Computed values

compound, space group, case, method, remark, mean phonon-defect scattering rate from the force-constant change alone (1 THz) [ns⁻¹], mean phonon-defect scattering rate from the force-constant change alone (1.5 THz) [ns⁻¹], mean phonon-defect scattering rate from the force-constant change alone (2 THz) [ns⁻¹], mean phonon-defect scattering rate from the force-constant change alone (3 THz) [ns⁻¹], mean phonon-defect scattering rate from the force-constant change alone (4 THz) [ns⁻¹], mean phonon-defect scattering rate from the force-constant change alone (6 THz) [ns⁻¹]
zinc-blende AlP, F-43m, "Ta on Al's site, charge +2, no free-carrier scattering, 1e20 defects/cm³", PBEsol (partly with r²SCAN force constants) + T-matrix and Boltzmann transport, "the same calculation in r2SCAN missed its lab check on dopants that give free carriers; the defect's scattering is probably a little low; from a small supercell, whose images affect the defect strongly", 0.27, 1.6, 6.1, 59, 85, 64